Computed values

Task: estimate the r2SCAN meta-GGA result for a W dopant on a Ti site (site 3 of 3) in Ti5MgN6 (C2/m, monoclinic) (1 in 15).
Answer: substitution energy 3.44 eV

Q: What does HSE06 hybrid DFT give for a Sb dopant on a Si site (site 1 of 4) in TiW2HfSi4 (Pm, monoclinic) (1 in 16)?
A: The substitution energy is 2.39 eV.

Q: What does HSE06 hybrid DFT give for an O dopant on a F site in TiInNaF6 (P312, trigonal) (1 in 18)?
A: The substitution energy is 2.53 eV.

Q: What does r2SCAN meta-GGA give for As substituting for Se (site 4 of 5) in HfPt3Se5Te3 (P3m1) (1 in 15) (remark: doubtful: it includes the strain energy of another functional's geometry)?
A: The substitution energy is 0.20 eV.

Q: What does r²SCAN+D3(BJ) give for a Zr dopant on a Bi site (site 2 of 3) in Bi3SbTe6 (P2_1/m, monoclinic) (1 in 12) (remark: doubtful: it includes the strain energy of another functional's geometry)?
A: The substitution energy is -1.65 eV.

Task: estimate the rVV10 result for a W dopant on a Mo site in zirconium molybdate (ZrMo2O8) (C2/m, monoclinic) (1 in 8) (remark: doubtful: the cells may differ in a second way, such as a distortion that only some of them made, so their differences needn't come from the stated change).
Answer: substitution energy -0.61 eV

Q: What does GGA-PBEsol give for a N dopant on an O site (site 1 of 3) in HfCaGeO5 (C2/c, monoclinic) (1 in 20)?
A: The substitution energy is 5.68 eV.

Task: estimate the r²SCAN+rVV10 result for a Ba dopant on a Mg site in magnesium acetylide (MgC2) (P4_2/mnm, tetragonal) (1 in 8) (remark: doubtful: it includes the strain energy of another functional's geometry).
Answer: substitution energy 1.03 eV

Q: What does PET-OMat-S (machine-learned potential) give for a P dopant on a Ti site in macedonite (lead titanate) (1 in 8)?
A: The substitution energy is 4.57 eV.

Q: What does PET-OMat-S+D3(BJ) (machine-learned potential) give for S substituting for Br in BaH5O3Br (P4/nmm) (1 in 4)?
A: The substitution energy is 2.70 eV.

Q: What does HSE06 hybrid DFT give for a Cd dopant on a Zn site in Ga2ZnAuSc4 (R-3m, rhombohedral) (1 in 4)?
A: The substitution energy is 0.27 eV.

Q: What does SevenNet-l3i5+D3(BJ) (machine-learned potential) give for a Lu dopant on a W site in 2H-tungsten disulfide (P6_3/mmc, hexagonal) (1 in 8)?
A: The substitution energy is -0.61 eV.

Task: estimate the MACE-MPA-0+D3(BJ) (machine-learned potential) result for an In dopant on a Zn site (site 1 of 2) in zinc telluride (ZnTe) (Pmmn, orthorhombic) (1 in 12) (remark: doubtful: it relaxed to a cell whose proportions differ from the given one's by over 8%).
Answer: substitution energy 0.18 eV

Q: What does SevenNet-0 (machine-learned potential) give for a Br dopant on an O site in Ti3SiO (Cmcm, orthorhombic) (1 in 6)?
A: The substitution energy is 4.79 eV.

Q: What does SG4 give for a W dopant on a Hf site (6-fold site) in Co4Hf3Ge4 (C2/m, monoclinic) (1 in 9) (remark: doubtful: it includes the strain energy of another functional's geometry)?
A: The substitution energy is 2.73 eV.

Task: estimate the PET-OMat-S (machine-learned potential) result for a Sn dopant on a Ge site in Cs2GeClBr5 (I4mm, tetragonal) (1 in 4).
Answer: substitution energy -1.14 eV